DFT results

formula  symmetry  case  theory  remark  result
bixbyite diindium trioxide  -  Mo_In, C2-symmetric In site, charge +2, 1 unpaired electron, no free-carrier scattering, 1e20 defects/cm³  PBEsol (partly with r²SCAN force constants) + T-matrix and Boltzmann transport  the same calculation in r2SCAN missed its lab check on dopants that give free carriers; the defect's scattering is probably a little low; leaves out scattering by the defect's spin or reorientation; the force constants are rough; sensitive to a small gap between the defect's levels  mode-averaged phonon-defect scattering rate at 0.5 THz with only the interatomic force constants (IFCs) perturbed 0.038 ns⁻¹; mode-averaged phonon-defect scattering rate at 1 THz with only the interatomic force constants (IFCs) perturbed 0.60 ns⁻¹; mode-averaged phonon-defect scattering rate at 1.5 THz with only the interatomic force constants (IFCs) perturbed 3.1 ns⁻¹; mode-averaged phonon-defect scattering rate at 2 THz with only the interatomic force constants (IFCs) perturbed 12 ns⁻¹; mode-averaged phonon-defect scattering rate at 3 THz with only the interatomic force constants (IFCs) perturbed 75 ns⁻¹; mode-averaged phonon-defect scattering rate at 4 THz with only the interatomic force constants (IFCs) perturbed 76 ns⁻¹
monoclinic HfO2  P21/c  As on Hf's site, charge +1, no free-carrier scattering, 1e20 defects/cm³  HSE06 (partly with r²SCAN force constants) + T-matrix and Boltzmann transport  the same calculation in r2SCAN missed its lab check on dopants that give free carriers; the defect's scattering is probably a little low; the host's anharmonic force constants fit less well than usual  mode-averaged phonon-defect scattering rate at 1.5 THz with only the interatomic force constants (IFCs) perturbed 2.0 ns⁻¹; mode-averaged phonon-defect scattering rate at 2 THz with only the interatomic force constants (IFCs) perturbed 10 ns⁻¹; mode-averaged phonon-defect scattering rate at 3 THz with only the interatomic force constants (IFCs) perturbed 69 ns⁻¹; mode-averaged phonon-defect scattering rate at 4 THz with only the interatomic force constants (IFCs) perturbed 68 ns⁻¹; mode-averaged phonon-defect scattering rate at 6 THz with only the interatomic force constants (IFCs) perturbed 80 ns⁻¹; mode-averaged phonon-defect scattering rate at 8 THz with only the interatomic force constants (IFCs) perturbed 130 ns⁻¹
zincblende aluminium arsenide  -  B_As, neutral, 2 unpaired electrons, 1e20 defects/cm³  r²SCAN + T-matrix and Boltzmann transport  this method missed its lab check; leaves out scattering by the defect's spin or reorientation; rough, as its electronic state depends on the k-points; sensitive to a small gap between the defect's levels  mode-averaged phonon-defect scattering rate at 0.5 THz with only the interatomic force constants (IFCs) perturbed 3.8 ns⁻¹; mode-averaged phonon-defect scattering rate at 1 THz with only the interatomic force constants (IFCs) perturbed 750 ns⁻¹; mode-averaged phonon-defect scattering rate at 1.5 THz with only the interatomic force constants (IFCs) perturbed 130 ns⁻¹; mode-averaged phonon-defect scattering rate at 2 THz with only the interatomic force constants (IFCs) perturbed 70 ns⁻¹; mode-averaged phonon-defect scattering rate at 3 THz with only the interatomic force constants (IFCs) perturbed 77 ns⁻¹; mode-averaged phonon-defect scattering rate at 4 THz with only the interatomic force constants (IFCs) perturbed 82 ns⁻¹
rutile SnO2  P42/mnm  Ga on Sn's site, charge +1, no free-carrier scattering, 1e20 defects/cm³  HSE06 (partly with r²SCAN force constants) + T-matrix and Boltzmann transport  the same calculation in r2SCAN missed its lab check on dopants that give free carriers; the defect's scattering is probably a little low  mode-averaged phonon-defect scattering rate at 1.5 THz with only the interatomic force constants (IFCs) perturbed 2.4 ns⁻¹; mode-averaged phonon-defect scattering rate at 2 THz with only the interatomic force constants (IFCs) perturbed 10 ns⁻¹; mode-averaged phonon-defect scattering rate at 3 THz with only the interatomic force constants (IFCs) perturbed 91 ns⁻¹; mode-averaged phonon-defect scattering rate at 4 THz with only the interatomic force constants (IFCs) perturbed 78 ns⁻¹; mode-averaged phonon-defect scattering rate at 6 THz with only the interatomic force constants (IFCs) perturbed 100 ns⁻¹; mode-averaged phonon-defect scattering rate at 8 THz with only the interatomic force constants (IFCs) perturbed 100 ns⁻¹
monoclinic gallium sesquioxide  -  Al_i, charge +3, no free-carrier scattering, 1e20 defects/cm³  r²SCAN + T-matrix and Boltzmann transport  this method missed its lab check on dopants that give free carriers; the defect's scattering is probably a little low; the longest shear waves are probably too slow  mode-averaged phonon-defect scattering rate at 1 THz with only the interatomic force constants (IFCs) perturbed 1.5 ns⁻¹
ZnInGaO4  R3m  Ag on In's site, ordered model, neutral, 2 unpaired electrons, 1e20 defects/cm³  PBEsol (partly with r²SCAN force constants) + T-matrix and Boltzmann transport  the same calculation in r2SCAN missed its lab check; leaves out scattering by the defect's spin or reorientation; the change in the bonds probably reaches beyond the atoms calculated; the real, disordered material conducts heat much less well  mode-averaged phonon-defect scattering rate at 0.5 THz with only the interatomic force constants (IFCs) perturbed 0.0096 ns⁻¹; mode-averaged phonon-defect scattering rate at 1 THz with only the interatomic force constants (IFCs) perturbed 0.15 ns⁻¹; mode-averaged phonon-defect scattering rate at 1.5 THz with only the interatomic force constants (IFCs) perturbed 0.89 ns⁻¹; mode-averaged phonon-defect scattering rate at 2 THz with only the interatomic force constants (IFCs) perturbed 2.5 ns⁻¹; mode-averaged phonon-defect scattering rate at 3 THz with only the interatomic force constants (IFCs) perturbed 39 ns⁻¹; mode-averaged phonon-defect scattering rate at 4 THz with only the interatomic force constants (IFCs) perturbed 17 ns⁻¹
cubic boron nitride (BN)  No. 216  Ti_i, neutral, 1e20 defects/cm³  r²SCAN + T-matrix and Boltzmann transport  this method missed its lab check  mode-averaged phonon-defect scattering rate at 3 THz with only the interatomic force constants (IFCs) perturbed 0.42 ns⁻¹; mode-averaged phonon-defect scattering rate at 4 THz with only the interatomic force constants (IFCs) perturbed 1.4 ns⁻¹; mode-averaged phonon-defect scattering rate at 6 THz with only the interatomic force constants (IFCs) perturbed 8.4 ns⁻¹; mode-averaged phonon-defect scattering rate at 8 THz with only the interatomic force constants (IFCs) perturbed 33 ns⁻¹; mode-averaged phonon-defect scattering rate at 12 THz with only the interatomic force constants (IFCs) perturbed 210 ns⁻¹; mode-averaged phonon-defect scattering rate at 16 THz with only the interatomic force constants (IFCs) perturbed 240 ns⁻¹
wurtzite GaN  P63mc  interstitial Zn, neutral, 1e20 defects/cm³  PBEsol (partly with r²SCAN force constants) + T-matrix and Boltzmann transport  the same calculation in r2SCAN missed its lab check  mode-averaged phonon-defect scattering rate at 1 THz with only the interatomic force constants (IFCs) perturbed 0.085 ns⁻¹; mode-averaged phonon-defect scattering rate at 1.5 THz with only the interatomic force constants (IFCs) perturbed 0.49 ns⁻¹; mode-averaged phonon-defect scattering rate at 2 THz with only the interatomic force constants (IFCs) perturbed 2.0 ns⁻¹; mode-averaged phonon-defect scattering rate at 3 THz with only the interatomic force constants (IFCs) perturbed 31 ns⁻¹; mode-averaged phonon-defect scattering rate at 4 THz with only the interatomic force constants (IFCs) perturbed 110 ns⁻¹; mode-averaged phonon-defect scattering rate at 6 THz with only the interatomic force constants (IFCs) perturbed 99 ns⁻¹